With HSE, we obtain for Co3CuAl4 (space group No. 123) a calculated energy gap of 0.00 eV.
With GGA-PBEsol, we obtain for a neutral H interstitial in K2MnSe2 (space group No. 72) (30-atom cell) (remark: not the ground state) a displacement d_max of the most displaced host atom of 0.396 Å.
Calculations on a Sb substitutional on Cd (site 1 of 2) in Cd2Zn5S7 (space group No. 8) (1 in 4) with r²SCAN yield a unit-cell parameter a of 13.07 Å, a length of lattice vector b of 3.869 Å, a c-axis lattice parameter of 11.89 Å, a ⟨dNN⟩ (dopant site, 4-fold coordination) of 2.767 Å and a lattice volume change on a per-atom basis of 1.501 %.
Calculations on PtSnNb2S8 (space group No. 6) with rVV10 (remark: without LO-TO splitting) yield a highest optical phonon frequency at Γ of 358 cm^-1.
Calculations on the Sr2CaAu (100) surface (space group No. 62) (11.9 Å film) with MS-PBEl yield a workfunction of 2.53 eV.
With r2SCAN+rVV10, we obtain for a Cr substitutional on Ti in rhombohedral BaTiO3 (space group No. 160) (7.14% Cr) (remark: doubtful: the run may have ended in a false, metastable or unconverged electronic or spin state) a calculated largest Eg near the Fermi energy of 1.718 eV and a calculated energy gap between occupied and unoccupied states of 0.000 eV. In experiments on undoped BaTiO3 (perovskite, P4mm), the band gap is 3.3 eV (approximate).
With HSE, we obtain for the (100) surface of MgGaAs (space group C2) (7.4 Å film) a calculated energy gap of 0.56 eV.
With HISS, we obtain for a neutral Se monovacancy (next to 3 Cd and 1 Mg) in MgCdSSe (space group No. 8) (36-atom cell) a calculated largest Eg near the Fermi energy of 2.883 eV and a calculated energy gap between occupied and unoccupied states of 2.883 eV.
Calculations on the ThPt2 (001) surface (space group No. 139) (21.5 Å film) with r²SCAN yield an average nearest-neighbor distance of 2.897 Å, a vertical distance between the film's topmost and bottommost nuclei of 18.87 Å and a shortest interatomic distance d_min of 2.853 Å.
Calculations on Ni substituting for Nb in fergusonite LaNbO4 (space group C2/c) (1 in 4) with GGA-PBEsol yield a net spin magnetic moment per cell of 5 μ_B and a highest spin magnetic moment among all atomic sites of 2.075 μ_B.
Calculations on SrAuP (space group No. 187) with GGA-PBEsol yield a density of states within about 0.4 eV of the Fermi energy of 0.207 states/eV per atom.
Calculations on a neutral Cu monovacancy in HfPdCu (space group No. 129) (24-atom cell) with GGA-PBEsol yield a density of states within about 0.4 eV of the Fermi energy of 0.384 states/eV per atom.
Calculations on neutral Zn on the As site in GdZnAsO (space group No. 129) (32-atom cell) with HSE (remark: doubtful) yield a net spin magnetic moment per cell of 55 μ_B.
Calculations on LuInI6 (space group C2) with SCAN (remark: doubtful: it includes the strain energy of another functional's geometry) yield a formation energy from the elements of -1.23 eV atom⁻¹.
Calculations on the FrVTe2 (001) surface (space group No. 15) (5.6 Å film) with PBEsol+SOC (remark: doubtful: it includes the strain energy of another functional's geometry) yield an E_surf of 0.39 J/m2.
Calculations on the GdAu2Si2 (100) surface (space group No. 139) (4.2 Å film) with HSE12s yield a magnetic moment per atom of 1.43 μ_B/atom.
With HSE, we obtain for a S substitutional on O (5-fold site) in NaLaTiO4 (space group No. 129) (6.25% S) a calculated largest Eg near the Fermi energy of 3.638 eV and a calculated energy gap between occupied and unoccupied states of 3.638 eV.
Calculations on a neutral Se monovacancy (next to 1 Cd and 3 Zn) in CdZn2Se2Te (space group No. 8) (36-atom cell, from the pure elements) with optB86b-vdW (remark: doubtful: it includes the strain energy of another functional's geometry) yield a formation energy E_f of 2.89 eV.
With r²SCAN, we obtain for the Hf2Ru6C (111) surface (space group No. 225) (4.6 Å film) a workfunction of 4.68 eV.
With GGA-PBEsol, we obtain for the (110) surface of VPdAu (space group I4mm) (3.9 Å film) (remark: doubtful) a magnetic moment per atom of 0.48 μ_B/atom.
Calculations on a Br substitutional on Se (site 2 of 4) in HfSnS2Se2 (space group No. 156) (1 in 16) with optB88-vdW (remark: doubtful: it includes the strain energy of another functional's geometry) yield a substitution energy E_sub of -0.72 eV.
Calculations on a Br substitutional on Cl in Rb2AuCl (space group No. 166) (1 in 7) with r²SCAN yield a calculated largest Eg near the Fermi energy of 3.070 eV and a calculated energy gap between occupied and unoccupied states of 3.070 eV.
Calculations on Y3Si4 (space group No. 63) with TASK yield a density of states within about 0.4 eV of the Fermi energy of 0.292 states/eV per atom.
With LAK, we obtain for a neutral Mo monovacancy in TiNbMo2Al12 (space group No. 139) (32-atom cell) a density of states within about 0.4 eV of the Fermi energy of 0.233 states/eV per atom.
Calculations on Pt8In (space group No. 139) with SevenNet-0 (machine-learned potential) yield a formation energy from the elements of -0.13 eV atom⁻¹.
Calculations on the (100) surface of TiRh2Sn (space group I4/mmm) (8.2 Å film) with GGA-PBEsol yield an E_surf of 2.08 J/m2.
With AFQMC, we obtain for AsSeCl (space group No. 156) a cohesive energy of 2.684 eV atom⁻¹.
Calculations on a neutral Ge interstitial in GaGeSe (space group R-3m) (24-atom cell) with r2SCAN+D3(BJ) yield a displacement d_max of the most displaced host atom of 0.102 Å.
With GGA-PBEsol, we obtain for CsClF2 (space group Pnnm) a bulk elastic modulus of 12 GPa.
With SevenNet-l3i5 (machine-learned potential), we obtain for Co3GaIn3 (space group No. 166) a cell volume per atom of 16.4 Å3/atom.
With vdW-DF3-opt2, we obtain for a W substitutional on Cu (site 2 of 2) in famatinite-type Cu3AsSe4 (1 in 12) a substitution energy E_sub of 0.96 eV.
With r2SCAN+D3(BJ), we obtain for a neutral Te monovacancy (site 3 of 9) in InSb5Te9 (space group No. 1) (30-atom cell) an average outward displacement of the defect's nearest neighbors of -0.067 Å and a displacement d_max of the most displaced host atom of 0.224 Å.